α-cristobalite SiO2(101) with 4.9 single silanols per nm², band of the bend of NH bonded to C and Hf (the lower in wavenumber of 2 such; one mode per cell) at the reacting site after the step O-HfCl3* + MeNH2 → O-HfCl2(NHMe)* + HCl (earlier: HfCl4 binds at O-H and loses Cl as HCl), 1.6 nm² cell
functional: rev-vdW-DF2
remark: such values missed their lab check in r2SCAN+rVV10; the product may have lower forms; less sure, as it couples to atoms that were held
ω_harm: 539 cm⁻¹

fluorinated m-HfO₂(1̄11) slab with 18.3 F atoms per nm² of surface, N atom (bonded to 2 C and Sn; one of 2 alike) of intact adsorbed Sn(NMe2)4, surface coverage 0.76 nm⁻²
functional: HSE06 ΔSCF on r2SCAN+rVV10 geometries
remark: its lab check passed, but had no case like this; the surface is metastable, as it has a lower form; a bond of the surface opens
N 1s core ionization energy (relative to the vacuum level of the surface with no adsorbate, calibrated using one experimental peak): 405.73 eV